With HSE06@PBE, we obtain for a two-dimensional structure of Bi3 Sb1 Te6 (+0.5% uniaxial strain along a shortest lattice vector) an electron affinity of 4.3 eV.

Calculations on silicon (space group P6_3/mmc) with DFT (PBE) yield a softest optical mode frequency at q = 0 (negative if unstable) of -115.2 cm⁻¹.

Calculations on Heusler MgNi2In (+1.5% biaxial strain in the (001) plane, other dimensions held) with MACE-MPA-0 (machine-learned potential) yield an energy difference ΔE with respect to the unstrained lattice of 4.446 meV per atom and a ⟨σ∥⟩ (tension positive) of 3.075 GPa.

With DFT-LDA, we obtain for Mg4 S1 Se1 Te2 (space group P-42m) (remark: without LO-TO splitting) a maximum zone-center phonon frequency (no LO-TO splitting) of 324 cm⁻¹.

With DFT (PBE), we obtain for Bi1 Ho5 Ni2 (space group I4/mcm) an atomic volume of 25 Å^3/atom.

With DFT (PBEsol), we obtain for Ca3Ag3PBi2 (space group P-6) (remark: without LO-TO splitting) a maximum zone-center phonon frequency (no LO-TO splitting) of 242 cm⁻¹.

Calculations on Mo1 Se4 Zr1 (space group P-6m2) (+2% biaxial strain in the (0001) plane, other dimensions held) with rev-vdW-DF2 yield a softest optical mode frequency at q = 0 (negative if unstable) of 19.09 cm⁻¹.

Calculations on C1 Ge2 Pb1 (space group P3m1) (at 2 GPa) with r2SCAN meta-GGA yield a density of states within about 0.2 eV of the Fermi energy of 0.449 states/eV per atom.

With PET-OMat-S (machine-learned potential), we obtain for Co3 Fe1 S8 (space group R-3) an atomic volume of 14 Å^3/atom.

Measurements on BiFeO3 (R3c) find a density of 8.37 g/cm³. With DFT (PBEsol), we obtain for BFO (space group R3m) a D_calc of 8.889 g/cc, an average nearest-neighbor distance of 1.988 Å, a cell parameter a of 5.426 Å, a lattice parameter c of 6.874 Å and an average Fe-site bond length (6 nearest neighbors) of 1.945 Å.

With DFT (PBE), we obtain for LaCo2Ga (space group Pnma) a cell parameter a of 6.957 Å, a b lattice parameter of 5.550 Å and a lattice parameter c of 7.384 Å.

Calculations on F12 Fe3 Mn1 Rb4 (space group Cmmm) with PBE+U yield a net magnetic moment μ of 0.8 μ_B/atom.

Calculations on C1 S1 W4 (space group I-4m2) with DFT (PBEsol) yield a formation energy from the elements of 0.4 eV/atom.

With SevenNet-l3i5 (machine-learned potential), we obtain for C1 Mo4 P2 (space group P-62m) a formation energy from the elements of -0.4 eV/atom.

With rev-vdW-DF2, we obtain for ReMo3S5Te3 (space group P3m1) a calculated band gap of 0.0 eV.

Calculations on PtCu (space group Cmmm) with DFT (PBE) yield a density of states within about 0.2 eV of the Fermi energy of 0.443 states/eV per atom and a mean Fermi velocity ⟨vF⟩ of 7.382 10⁵ m/s.

With DFT (PBE), we obtain for Mg5 S2 Se1 Te2 (space group I-4m2) (remark: without LO-TO splitting) a maximum zone-center phonon frequency (no LO-TO splitting) of 341 cm⁻¹.

Calculations on SnGe3TeSe3 (space group Pm) (+2.4% biaxial strain in the (001) plane, other dimensions held) with HSE06@PBE yield a calculated direct band gap of 1.235 eV.

With RPBE, we obtain for beta-tridymite silicon dioxide (space group P6_3/mmc) a softest optical mode frequency at q = 0 (negative if unstable) of -113.7 cm⁻¹.

Calculations on ordered Ga0.5Al0.5N (space group Pmn2_1) (at 2 GPa) with DFT (PBEsol) yield a total (electronic + ionic) dielectric constant of 9.

With DFT (PBE), we obtain for CaBe2Ge2-type SrPt2As2 (-1.5% uniaxial strain along [100]) a lattice parameter c of 10.01 Å, a D_calc of 10.19 g/cc, an average nearest-neighbor distance of 2.702 Å, a shortest As nearest-neighbour distance of 2.519 Å, a maximum distance from As to its first-shell neighbors of 2.621 Å and a mean transverse strain ε_trans of 0.566 %.

Calculations on NaLiS2 (space group P3m1) with HSEsol yield a calculated band gap of 2.2 eV.

With rVV10, we obtain for ferric oxychloride (space group P2/c) (-1% uniaxial strain along [100]) a net magnetic moment μ of 0.0 μ_B/atom.

Calculations on Nb7NiSi8 (space group Pm) with r2SCAN meta-GGA yield an average Nb-site bond length (7 nearest neighbors) of 2.654 Å.